Computed values

Q: What does HSE06 hybrid DFT give for Mg3ZnS4 (R-3m)?
A: The formation energy per atom is -1.3 eV/atom.